DFT results

crystal; symmetry; case; experiment; method; result
MgCdSe2; R3m; -; -; DFT (r2SCAN); "modulus of rigidity (Hill average) 16.43 GPa; E_Hill 44.50 GPa; elastic stiffness constant C11 78.11 GPa; elastic stiffness constant C12 39.87 GPa; elastic stiffness constant C13 34.91 GPa"
CsFeF6; R-3; -; -; DFT (r2SCAN); "modulus of rigidity (Hill average) 5.61 GPa; E_Hill 15.17 GPa; elastic stiffness constant C11 33.07 GPa; elastic stiffness constant C12 12.16 GPa; elastic stiffness constant C13 5.68 GPa; elastic stiffness constant C33 41.24 GPa"
SnHg2STe2; P3m1; -; -; PET-MAD-S 1.6 (machine-learned potential); "modulus of rigidity (Hill average) 9.16 GPa; E_Hill 25.00 GPa; elastic stiffness constant C11 63.60 GPa; elastic stiffness constant C12 48.14 GPa; elastic stiffness constant C13 14.62 GPa; elastic stiffness constant C33 31.72 GPa"
TaNbRu4; P-3m1; -; -; PET-OMat-S (machine-learned potential); "modulus of rigidity (Hill average) 77.75 GPa; E_Hill 211.9 GPa; elastic stiffness constant C11 393.1 GPa; elastic stiffness constant C12 191.0 GPa; elastic stiffness constant C13 190.4 GPa; elastic stiffness constant C33 383.6 GPa"
Pt2NiAgCu8; P2/m; -; -; MACE-MPA-0 (machine-learned potential); "modulus of rigidity (Hill average) 48.97 GPa; E_Hill 132.2 GPa; Hill-averaged Poisson ratio 0.350; longitudinal sound speed in the polycrystalline material 4.343 km s⁻¹; polycrystalline shear wave velocity 2.087 km s⁻¹; θD from elastic constants 296.2 K"
Ag2ZnSiTe4; I-4; on the lattice of Na2ZnSiTe4; -; PET-OMat-S+D3(BJ) (machine-learned potential); "modulus of rigidity (Hill average) 7.35 GPa; E_Hill 19.81 GPa; elastic stiffness constant C11 50.00 GPa; elastic stiffness constant C12 12.26 GPa; elastic stiffness constant C13 14.69 GPa; elastic stiffness constant C33 23.80 GPa"
La4Ag2MgGa; R-3m; -; -; PET-OMat-S (machine-learned potential); "modulus of rigidity (Hill average) 9.55 GPa; E_Hill 26.73 GPa; elastic stiffness constant C11 64.73 GPa; elastic stiffness constant C12 42.50 GPa; elastic stiffness constant C13 27.83 GPa; elastic stiffness constant C33 75.47 GPa"
CsNaOsO4; I-4; -; -; MACE-MPA-0 (machine-learned potential); "modulus of rigidity (Hill average) 4.66 GPa; E_Hill 12.78 GPa; elastic stiffness constant C11 32.70 GPa; elastic stiffness constant C12 9.45 GPa; elastic stiffness constant C13 11.38 GPa; elastic stiffness constant C33 21.96 GPa"
CsNa2TaSe4; I-42m; on the lattice of CsNa2VSe4; -; DFT (r2SCAN); "modulus of rigidity (Hill average) 7.00 GPa; E_Hill 19.16 GPa; elastic stiffness constant C11 46.92 GPa; elastic stiffness constant C12 22.75 GPa; elastic stiffness constant C13 14.61 GPa"
γ-indium(II) selenide; -; -; -; rVV10; "modulus of rigidity (Hill average) 14.05 GPa; E_Hill 36.15 GPa; energy per atom referenced to the P63/mmc structure -2.50 meV per atom; Hill-averaged Poisson ratio 0.287"
Ti2FePtCo2Al2; P-4m2; -; -; SevenNet-l3i5 (machine-learned potential); "modulus of rigidity (Hill average) 51.83 GPa; E_Hill 142.1 GPa; elastic stiffness constant C11 262.1 GPa; elastic stiffness constant C12 113.2 GPa; elastic stiffness constant C13 163.7 GPa; elastic stiffness constant C33 249.4 GPa"
Cu (copper); Fm-3m; -; shear modulus 45.5 GPa (polycrystal, 293 K), Young's modulus 129.8 GPa (fcc), C11 176 GPa (fcc), C12 122.1 GPa (single crystal, 298 K), C44 75.1 GPa (A1, single crystal, 298 K, adiabatic), Poisson's ratio 0.35 (fcc, 293 K); SevenNet-l3i5 (machine-learned potential); "modulus of rigidity (Hill average) 40.26 GPa; E_Hill 111.2 GPa; elastic stiffness constant C11 182.6 GPa; elastic stiffness constant C12 141.8 GPa; elastic stiffness constant C44 63.27 GPa; Hill-averaged Poisson ratio 0.381"